First-principles data

formula & symmetry & functional & result \\
\hline
BaEu$_{2}$Mn$_{2}$O$_{7}$ & Cmcm, #63 & r2SCAN+U & barium 5p occupation number per atom 5.9; centroid of the occupied Ba 5p PDOS (E$_{F}$ = 0) -11.57 eV; europium 5d occupation number per atom 1.1; centroid of the occupied Eu 5d PDOS (E$_{F}$ = 0) -3.80 eV; europium 4f occupation number per atom 6.4; centroid of the occupied Eu 4f PDOS (E$_{F}$ = 0) -0.87 eV \\
V$_{2}$(OH)$_{2}$BrCl & P3m1, #156 & r2SCAN+U+rVV10 & bromine 4p occupation number per atom 5.5; centroid of the occupied Br 4p PDOS (E$_{VBM}$ = 0) -3.92 eV; chlorine 3p occupation number per atom 5.5; centroid of the occupied Cl 3p PDOS (E$_{VBM}$ = 0) -4.67 eV \\
LaIn$_{2}$Sb & P4/mmm, #123 & r2SCAN+rVV10 & indium 5p occupation number per atom 1.7; centroid of the occupied In 5p PDOS (E$_{F}$ = 0) -2.92 eV; antimony 5s occupation number per atom 1.6; centroid of the occupied Sb 5s PDOS (E$_{F}$ = 0) -9.26 eV; antimony 5p occupation number per atom 3.2; centroid of the occupied Sb 5p PDOS (E$_{F}$ = 0) -2.78 eV \\
Hf$_{4}$PdCuP$_{2}$ & Pm, #6 & r2SCAN meta-GGA & hafnium 5d occupation number per atom 3.1; centroid of the occupied Hf 5d PDOS (E$_{F}$ = 0) -2.45 eV; palladium 4d occupation number per atom 9.0; centroid of the occupied Pd 4d PDOS (E$_{F}$ = 0) -4.33 eV; copper 3d occupation number per atom 9.6; centroid of the occupied Cu 3d PDOS (E$_{F}$ = 0) -3.96 eV \\
Ra2CuO2Br & R-3m & r2SCAN+rVV10 & copper 3d occupation number per atom 9.5; centroid of the occupied Cu 3d PDOS (E$_{VBM}$ = 0) -1.47 eV; oxygen 2p occupation number per atom 5.4; centroid of the occupied O 2p PDOS (E$_{VBM}$ = 0) -2.53 eV; bromine 4p occupation number per atom 5.8; centroid of the occupied Br 4p PDOS (E$_{VBM}$ = 0) -3.43 eV \\
HfNbAl$_{6}$ & P4/mmm, #123 & r2SCAN meta-GGA & hafnium 5d occupation number per atom 3.6; centroid of the occupied Hf 5d PDOS (E$_{F}$ = 0) -2.13 eV; niobium 4d occupation number per atom 4.7; centroid of the occupied Nb 4d PDOS (E$_{F}$ = 0) -2.19 eV; aluminum 3p occupation number per atom 2.1; centroid of the occupied Al 3p PDOS (E$_{F}$ = 0) -3.64 eV \\
SrAg$_{2}$As$_{2}$ & P4/nmm, #129 & r2SCAN meta-GGA & silver 4d occupation number per atom 9.8; centroid of the occupied Ag 4d PDOS (E$_{F}$ = 0) -4.89 eV; arsenic 4s occupation number per atom 1.8; centroid of the occupied As 4s PDOS (E$_{F}$ = 0) -10.83 eV; arsenic 4p occupation number per atom 4.1; centroid of the occupied As 4p PDOS (E$_{F}$ = 0) -2.87 eV \\
Ni$_{2}$Rh$_{7}$ & P$\bar{3}$1m, #162 & r2SCAN meta-GGA & nickel 3d occupation number per atom 8.7; centroid of the occupied Ni 3d PDOS (E$_{F}$ = 0) -2.26 eV; rhodium 4d occupation number per atom 8.2; centroid of the occupied Rh 4d PDOS (E$_{F}$ = 0) -3.09 eV \\
Y3Rh9Si2Sb3 & P-62m & r2SCAN meta-GGA & yttrium 4d occupation number per atom 2.0; centroid of the occupied Y 4d PDOS (E$_{F}$ = 0) -3.14 eV; rhodium 4d occupation number per atom 8.4; centroid of the occupied Rh 4d PDOS (E$_{F}$ = 0) -2.99 eV; silicon 3p occupation number per atom 2.7; centroid of the occupied Si 3p PDOS (E$_{F}$ = 0) -4.58 eV \\
HgReO$_{4}$Cl & C2/m, #12 & r2SCAN+rVV10 & chlorine 3p occupation number per atom 5.5; centroid of the occupied Cl 3p PDOS (E$_{VBM}$ = 0) -1.15 eV \\
Nb14SnSb & Cmmm & r2SCAN meta-GGA & niobium 4d occupation number per atom 4.3; centroid of the occupied Nb 4d PDOS (E$_{F}$ = 0) -1.75 eV; tin 5s occupation number per atom 1.2; centroid of the occupied Sn 5s PDOS (E$_{F}$ = 0) -8.48 eV; tin 5p occupation number per atom 2.8; centroid of the occupied Sn 5p PDOS (E$_{F}$ = 0) -3.38 eV \\
C22H24CuN6O10 & P-1 & r2SCAN+rVV10 & nitrogen 2p occupation number per atom 3.5; centroid of the occupied N 2p PDOS (E$_{VBM}$ = 0) -6.17 eV; hydrogen 1s occupation number per atom 0.6; centroid of the occupied H 1s PDOS (E$_{VBM}$ = 0) -6.78 eV; copper 3d occupation number per atom 9.2; centroid of the occupied Cu 3d PDOS (E$_{VBM}$ = 0) -1.99 eV \\